First-principles data

Crystal, Functional, Lattice constant a [Å], Lattice constant c [Å], lab value
siderite (iron(II) carbonate), BEEF-vdW, 4.750, 15.683, "a = 4.688, c = 15.375 Å (siderite)"
β-dimolybdenum nitride, SCAN, 4.251, 7.880, "a = 4.21, c = 8.06 Å (tetragonal)"